DFT results

crystal	space group	system	functional	result	experimental value
Bi2O2Se	I4/mmm	-	HSE06 hybrid DFT	calculated smallest direct gap 2.233 eV	-
ZnS	P63mc	-0.75% uniaxial strain along [0001]	DFT (PBEsol)	calculated smallest direct gap 2.089 eV	unstrained ZnS (β, F-43m): band gap 3.6 eV (0 K)
EuPd3P (europium palladium phosphide)	P4/nmm	-	PBE+U	volume 18.8 Å³/atom	-
HfWN2 (hafnium tungsten nitride)	P-6m2	-1.2% uniaxial strain along [0001]	DFT (PBEsol)	mean transverse strain 0.268 %	-